a-TiO2 (4.1 OH/nm²), reaction HfCl4 → HfCl4* (between the inhibitors) at a full inhibitor layer of trimethoxy(propyl)silane (bound by Si(nPr)(OMe)3 + H* → SiC5H13O2* + CH4O; 2.0 per nm²), supercell area of 1.46 nm² by rev-vdW-DF2//r2SCAN+rVV10 (remark: not checked against measurements; one patch of a glass that a learned potential made) → reaction energy (from the separated reactants to the adsorbed products) -1.55 eV
a-SiO2 (4.1 OH/nm²), reaction [C4H10O2Si]H* + HfCp(NMe2)3 → [C4H10O2Si]Hf(C5H5)(NMe2)2* + HNMe2 (HfCp(NMe2)3 = (cyclopentadienyl)tris(dimethylamido)hafnium) at a full inhibitor layer of butyltrihydroxysilane (bound by Si(nBu)(OH)3 + H* → SiC4H11O2* + H2O; 2.8 per nm²), supercell area of 1.45 nm² by HSE06-D3(BJ)//r2SCAN+rVV10 (remark: not checked against measurements; one patch of a glass that a learned potential made; the slab has a lower form) → reaction energy (from the separated reactants to the adsorbed products) -1.70 eV, reaction energy (from the separated reactants to the separated products) -1.16 eV
the reaction RuO(tmm)* → Ru(tmm)* + O* on Ru(10-11), tmm: trimethylenemethane by r2SCAN+rVV10//rev-vdW-DF2 (remark: this method puts whole depositions too far uphill) → reaction energy (each species adsorbed separately) -0.14 eV
otherwise clean Si(001)-2×1, with one P atom as the first atom's partner in its dimer, reaction Cl* + H* → HCl(g) (recombinative desorption) at neighbouring atoms of two dimers in one row (Si-Cl and Si-H), 2.36 nm² cell by rev-vdW-DF2//r2SCAN+rVV10 (remark: not checked against measurements) → reaction energy (to the separated products) 2.74 eV
MoF3* → MoF2* + F* on Mo(321) by r2SCAN+rVV10//rev-vdW-DF2 (remark: this method puts whole depositions too far uphill) → reaction energy (each species adsorbed separately) -0.73 eV
the reaction SiCl2* → SiCl* + Cl* on Rh(211) by optB88-vdW//rev-vdW-DF2 (remark: not checked against measurements) → reaction energy (each species adsorbed separately) -1.19 eV
the reaction star-C4* → CCC* + C* on Si-terminated C54-TiSi2(111), star-C4: three bare carbon atoms around a fourth by optB88-vdW//rev-vdW-DF2 (remark: not checked against measurements; the surface itself rearranges) → reaction energy (each species adsorbed separately) -0.24 eV
Al(CH3)I* → AlI* + CH3* on the Al-terminated γ-TiAl (110) surface by rev-vdW-DF2 (remark: this method puts whole depositions too far uphill) → reaction energy (each species adsorbed separately) 0.35 eV
fragmentation of surface-bound CNH2 into surface-bound NH2 and a carbon adatom on the nickel-terminated (100) face of delta-Ni2Si (axes chosen so that b < a < c) by RPBE//rev-vdW-DF2 (remark: not checked against measurements) → reaction energy (each species adsorbed separately) -0.03 eV
a-HfO2 (6.7 OH/nm²), reaction O-H* + Hf(NMe2)4 → O-Hf(NMe2)3* + HNMe2 (Hf(NMe2)4 = tetrakis(dimethylamido)hafnium) at a full inhibitor layer of ethanol (bound by EtOH + OH* → C2H5O* + H2O; 5.9 per nm²), less one molecule per cell,, supercell area of 1.19 nm² by rev-vdW-DF2//r2SCAN+rVV10 (remark: not checked against measurements; one patch of a glass that a learned potential made) → reaction energy (from the separated reactants to the adsorbed products) 0.10 eV
the reaction Ni(CH2CHCH2)2* → Ni(CH2CHCH2)(CH2CHCH)* + H* on Ni/Si-terminated NiSi(111) by r2SCAN+rVV10//rev-vdW-DF2 (remark: this method puts whole depositions too far uphill) → reaction energy (each species adsorbed separately) -0.88 eV
bare Ge(100), with buckled dimers (p(2×2)), etch step (*Ge)2(*GeCl)GeCl → the surface without it + GeCl2(g) (GeCl2 leaving, with its neighbour's Cl; once the site has reacted with 1 Cl2), 1.28 nm² cell by r2SCAN+rVV10 (remark: this method missed its lab check on desorption; for the first to leave a perfect terrace; other bonds change too) → reaction energy (to the separated products) 3.84 eV, desorption energy of the gaseous product 1.57 eV
CH2CHCH* → CHCHCH* + H* on Co(0001) by r2SCAN+rVV10//rev-vdW-DF2 (remark: not checked against measurements) → reaction energy (each species adsorbed separately) 0.04 eV
the reaction SiCl* + H* → HCl* + Si* on Ru/Si-terminated CsCl-type RuSi(110) by rev-vdW-DF2 (remark: not checked against measurements) → reaction energy (each species adsorbed separately) 1.45 eV
amorphous SiBCN with 8 at.% H (Si28B24N54C8H10 model), reaction Si-N + NH3 → Si-NH2 + H-N of one molecule with one Si-N bond, attack on Si bonded to 4 N, cleaving one typical 1.75 Å bond to N that links 3 Si, at 99° and 125° to that bond by r2SCAN on r2SCAN+rVV10 geometries (remark: the same calculation in r2SCAN+rVV10 missed its lab check on reaction energies; the glass is a bond-switching model; this glass's gap and easiest reactions may be those of defects; the attacked bond doesn't fully break; the search may have missed a lower form) → reaction energy (from the free gas and the empty glass, negative if favourable) 4.04 eV
the reaction AlH2Cl* → AlH2* + Cl* on Ir(111) by optB88-vdW//rev-vdW-DF2 (remark: this method puts whole depositions too far uphill; a bond is so stretched that an adsorbate may be little more than its pieces) → reaction energy (each species adsorbed separately) 1.09 eV
OH-terminated a-MoO3 (4.1 OH/nm²) as a model for molybdenum native oxide, reaction [C4H9S]* + MoCl5 → Cl* + [C4H9S]MoCl4 at a full inhibitor layer of butanethiol (bound by BuSH + OH* → C4H9S* + H2O; 4.1 per nm²), less one molecule per cell,, supercell area of 1.46 nm² by optB88-vdW//r2SCAN+rVV10 (remark: not checked against measurements; one patch of a glass that a learned potential made; other bonds change too) → reaction energy (from the separated reactants to the separated products) 0.47 eV
TiN(111) terminated by a full O overlayer where the next N plane would sit, with one H per three O, reaction OH* + Hacac → acac* + H2O (Hacac = acetylacetone (enol)), supercell area of 0.93 nm² by optB88-vdW//r2SCAN+rVV10 (remark: not checked against measurements) → reaction energy (from the separated reactants to the adsorbed products) -0.16 eV, reaction energy (from the separated reactants to the separated products) 0.66 eV, desorption energy of the gaseous product 0.82 eV